Computed values

Formula  Theory  Result
Pnnm OsP2(001) on Cmcm Ta3N5(001)  r²SCAN+rVV10  work of separation (WoS) 2.39 J m⁻²; closest atomic contact across the interface 1.74 Å; potential step due to the interface dipole 1.72 eV
MgF<sub>2</sub>(110) grown on cubic C(110), fit 3  r²SCAN+rVV10  work of separation (WoS) 0.274 J m⁻²; closest atomic contact across the interface 2.68 Å; potential step due to the interface dipole 0.253 eV
K(110) grown on Cu<sub>6</sub>Sn<sub>5</sub>(001)  r²SCAN+rVV10  work of separation (WoS) 1.07 J m⁻²; closest atomic contact across the interface 3.12 Å; contact potential difference -2.14 eV
DyCl<sub>3</sub>(001) grown on hexagonal MoTe<sub>2</sub>(0001)  r²SCAN+rVV10  work of separation (WoS) 0.180 J m⁻²; closest atomic contact across the interface 3.57 Å; potential step due to the interface dipole -0.0975 eV